{"compound": "Cr2TiTe6 (20-1)", "space_group": "C2/m", "system": "top layer 2 Te, then Te", "method": "r²SCAN+rVV10", "surface energy [J/m²]": 0.20}